First-principles data

Formula & Symmetry & System & Functional & Remark & Result & experimental value \\
\hline
MnCu4Hg5 & P4/mmm & -2.4% biaxial strain in the (001) plane & vdW-DF2 & - & D(E) averaged from about 0.2 eV below to about 0.2 eV above E$_{F}$ 0.392 states/eV per atom; degree of spin polarisation around E$_{F}$ -26.38 %; largest atomic spin magnetic moment 3.757 Bohr magnetons & - \\
cubic Fe$_{2}$MnPd & Fm$\bar{3}$m & at 20 GPa & PBEsol+SOC & - & D(E) averaged from about 0.2 eV below to about 0.2 eV above E$_{F}$ 1.815 states/eV per atom; largest atomic spin magnetic moment 2.330 Bohr magnetons; largest absolute orbital contribution to an atom's magnetic moment 0.051 Bohr magnetons & - \\
tetragonal KBiSe$_{2}$ & P4/mbm & with the lattice vectors of KAuSe$_{2}$ & PBEsol & - & D(E) averaged from about 0.2 eV below to about 0.2 eV above E$_{F}$ 0.623 states/eV per atom; second-order elastic constant C$_{11}$ 45.90 GPa; second-order elastic constant C$_{12}$ -0.35 GPa; second-order elastic constant C$_{13}$ 3.26 GPa; second-order elastic constant C$_{33}$ 55.60 GPa; second-order elastic constant C$_{44}$ -7.16 GPa & - \\
tetragonal SrCuO$_{2}$ & - & +0.75% uniaxial strain parallel to [001] & PBEsol+SOC & - & D(E) averaged from about 0.2 eV below to about 0.2 eV above E$_{F}$ 0.181 states/eV per atom; Fermi velocity averaged over the Fermi surface 6.676 10⁵ m/s & - \\
rhombohedral CoPdSn$_{6}$ & R$\bar{3}$ & - & r2SCAN & - & D(E) averaged from about 0.2 eV below to about 0.2 eV above E$_{F}$ 0.578 states/eV per atom & - \\
tetragonal TaCu$_{2}$In & P4/mmm & - & v2-sregTM & - & D(E) averaged from about 0.2 eV below to about 0.2 eV above E$_{F}$ 0.419 states/eV per atom; Fermi velocity averaged over the Fermi surface 7.079 10⁵ m/s & - \\
TiNbCo3Al3 & Pmm2 & - & BLYP & - & D(E) averaged from about 0.2 eV below to about 0.2 eV above E$_{F}$ 1.007 states/eV per atom; degree of spin polarisation around E$_{F}$ -21.97 %; largest atomic spin magnetic moment 1.029 Bohr magnetons & - \\
A15 Ta$_{3}$Au & - & +2.4% uniaxial strain parallel to [110] & LDA & - & D(E) averaged from about 0.2 eV below to about 0.2 eV above E$_{F}$ 1.452 states/eV per atom & - \\
orthorhombic Ni$_{2}$RhAl$_{5}$ & Imm2 & - & PBEsol & - & D(E) averaged from about 0.2 eV below to about 0.2 eV above E$_{F}$ 0.313 states/eV per atom & - \\
tetragonal ordered LaIr$_{2}$Ge$_{0.5}$Si$_{1.5}$ & P$\bar{4}$m2 & (001)-plane biaxial strain: -3.6% & r2SCAN & - & D(E) averaged from about 0.2 eV below to about 0.2 eV above E$_{F}$ 0.548 states/eV per atom; strain energy 41.88 meV per atom; avg. in-plane stress (+ = tension) -10.59 GPa & - \\
tetragonal Cr$_{2}$C & I4/mcm & - & WC & - & D(E) averaged from about 0.2 eV below to about 0.2 eV above E$_{F}$ 0.880 states/eV per atom & - \\
β-Nb$_{2}$C & - & shear strain of +3.38% between the [11$\bar{2}$0] and [1$\bar{1}$00] directions & PBEsol & - & D(E) averaged from about 0.2 eV below to about 0.2 eV above E$_{F}$ 0.440 states/eV per atom; strain energy 6.385 meV per atom; shear stress 4.282 GPa & - \\
NiAgCu6 & Pmm2 & - & r2SCAN & - & D(E) averaged from about 0.2 eV below to about 0.2 eV above E$_{F}$ 0.381 states/eV per atom & - \\
orthorhombic ZrVTi$_{2}$Si$_{4}$ & Pmmm & - & PBEsol & - & D(E) averaged from about 0.2 eV below to about 0.2 eV above E$_{F}$ 0.549 states/eV per atom & - \\
rhombohedral Al$_{5}$N$_{2}$As$_{3}$ & R3m & - & SCAN & - & D(E) averaged from about 0.2 eV below to about 0.2 eV above E$_{F}$ 0.044 states/eV per atom & - \\
1T-ZrTe2 & P-3m1 & +3.6% shear strain between [11-20] and [1-100] & optPBE-vdW & - & D(E) averaged from about 0.2 eV below to about 0.2 eV above E$_{F}$ 0.303 states/eV per atom; Fermi velocity averaged over the Fermi surface 4.082 10⁵ m/s; strain energy 3.649 meV per atom; shear stress 0.982 GPa & - \\
tetragonal Pb$_{2}$IrO$_{4}$ & I4/mmm & - & r2SCAN & - & D(E) averaged from about 0.2 eV below to about 0.2 eV above E$_{F}$ 0.503 states/eV per atom & - \\
orthorhombic BaAu & Pnma & -0.75% uniaxial strain parallel to [010] & LDA & - & D(E) averaged from about 0.2 eV below to about 0.2 eV above E$_{F}$ 0.624 states/eV per atom; strain energy 0.236 meV per atom; uniaxial stress (+ tensile, − compressive) -0.284 GPa & - \\
orthorhombic YCoIr$_{4}$ & Cmmm & - & r2SCAN & - & D(E) averaged from about 0.2 eV below to about 0.2 eV above E$_{F}$ 1.248 states/eV per atom & - \\
tetragonal Ta$_{2}$B & I4/mcm & +3% uniaxial strain parallel to [100] & PBEsol & - & D(E) averaged from about 0.2 eV below to about 0.2 eV above E$_{F}$ 0.483 states/eV per atom; strain energy 16.39 meV per atom; uniaxial stress (+ tensile, − compressive) 12.66 GPa & - \\
tetragonal Ba$_{2}$Au$_{4}$CuGe$_{3}$ & P$\bar{4}$m2 & - & LDA & - & D(E) averaged from about 0.2 eV below to about 0.2 eV above E$_{F}$ 0.415 states/eV per atom & - \\
Eu2Zn7Al & P-4m2 & +2% uniaxial strain along [110] & PBEsol & doubtful & D(E) averaged from about 0.2 eV below to about 0.2 eV above E$_{F}$ 1.211 states/eV per atom; strain energy 1.529 meV per atom & - \\
tetragonal ordered MgHf$_{0.5}$Zr$_{0.5}$CoGa & P$\bar{4}$m2 & with the lattice vectors of Mg$_{2}$HfZrRh$_{2}$Ga$_{2}$ & PBEsol & - & D(E) averaged from about 0.2 eV below to about 0.2 eV above E$_{F}$ 0.729 states/eV per atom; degree of spin polarisation around E$_{F}$ -18.05 %; largest atomic spin magnetic moment 0.742 Bohr magnetons & - \\
hexagonal ordered Ta$_{0.5}$Nb$_{0.5}$Pd$_{3}$ & P$\bar{6}$m2 & - & HSEsol & - & D(E) averaged from about 0.2 eV below to about 0.2 eV above E$_{F}$ 0.385 states/eV per atom & - \\
AuCu3-type YSn$_{3}$ & Pm$\bar{3}$m & - & PBEsol+U & - & D(E) averaged from about 0.2 eV below to about 0.2 eV above E$_{F}$ 0.552 states/eV per atom; Fermi velocity averaged over the Fermi surface 7.346 10⁵ m/s & - \\
RuZn7 & Fm-3m & +2% uniaxial strain along [001] & r2SCAN & - & D(E) averaged from about 0.2 eV below to about 0.2 eV above E$_{F}$ 0.468 states/eV per atom; uniaxial stress (+ tensile, − compressive) 2.067 GPa & - \\
MnCr2GeSe6 & R3 & - & BLYP & - & D(E) averaged from about 0.2 eV below to about 0.2 eV above E$_{F}$ 0.329 states/eV per atom; degree of spin polarisation around E$_{F}$ 76.14 %; largest atomic spin magnetic moment 3.493 Bohr magnetons & - \\
cubic Cu & Fm$\bar{3}$m & - & WC & - & D(E) averaged from about 0.2 eV below to about 0.2 eV above E$_{F}$ 0.285 states/eV per atom; Fermi velocity averaged over the Fermi surface 11.35 10⁵ m/s; polycrystalline shear modulus in the Voigt-Reuss-Hill approximation 61.98 GPa; Young's modulus (Voigt–Reuss–Hill average) 165.8 GPa; second-order elastic constant C$_{11}$ 211.6 GPa; second-order elastic constant C$_{12}$ 148.9 GPa & shear modulus 46 GPa (99.90% pure), Young's modulus 117 GPa (hard temper), C11 168 GPa (single crystal, 300 K), C12 121.4 GPa (cubic, single crystal, 298 K) \\
rhombohedral AlNiO$_{3}$ & R3c & - & LDA & - & D(E) averaged from about 0.2 eV below to about 0.2 eV above E$_{F}$ 0.376 states/eV per atom; degree of spin polarisation around E$_{F}$ 22.85 %; largest atomic spin magnetic moment 0.633 Bohr magnetons & - \\
hexagonal LiYbGa & P$\bar{6}$m2 & - & r2SCAN & - & D(E) averaged from about 0.2 eV below to about 0.2 eV above E$_{F}$ 0.612 states/eV per atom & - \\
monoclinic Sc$_{2}$Au$_{2}$Zn$_{3}$ & C2/m & - & r²SCAN-L & - & D(E) averaged from about 0.2 eV below to about 0.2 eV above E$_{F}$ 0.540 states/eV per atom & - \\
orthorhombic TiTaRh$_{5}$Pt & Pmm2 & - & BLYP & - & D(E) averaged from about 0.2 eV below to about 0.2 eV above E$_{F}$ 0.682 states/eV per atom & - \\